| Formula | Space group | Theory | Electronic permittivity by r2SCAN | experiment |
|---|---|---|---|---|
| Cs₂TeBr₆ (cesium hexabromotellurate) | P3̄m1, no. 164 | r²SCAN | 3.98 | - |
| Na4BrCl3 | Pm-3m | r²SCAN | 2.49 | - |
| CaF₂ (calcium fluoride) | Fm3̄m, no. 225 | r²SCAN | 2.18 | electronic permittivity 2.036 (extrapolated from visible refractive index, refractive index dispersion) |
| RbLuMgF₆ | F4̄3m, no. 216 | r²SCAN | 2.04 | - |
| Cs2GeF6 | Fm-3m | r²SCAN | 2.02 | - |
| Rb2OsO2Cl4 | I4/mmm | r²SCAN | 2.91 | - |
| BaSeO₃ (barium selenite) | P2₁/m, no. 11 | r²SCAN | 3.15 | - |
| Sr₂Cd₂P₂Te | R3̄m, no. 166 | r²SCAN | 8.19 | - |
| Ba2HfS4 | I4/mmm | r²SCAN | 6.15 | - |
| BaAl2Se4 | P4/nbm | r²SCAN | 4.82 | - |
| Li₂MgF₄ | R3m, no. 160 | r²SCAN | 1.93 | - |
| Na₅Tl₂Cl₇ | Cmmm, no. 65 | r²SCAN | 3.18 | - |
| cubic perovskite strontium hafnate | - | r²SCAN | 4.07 | - |
| K₂Mg₃SiP₄ | C222, no. 21 | r²SCAN | 5.61 | - |
| chalcopyrite cadmium silicon arsenide | - | r²SCAN | 11.32 | electronic permittivity 11.6 (in the basal plane) |
| SrScO(BO3) | Pnma | r²SCAN | 3.31 | - |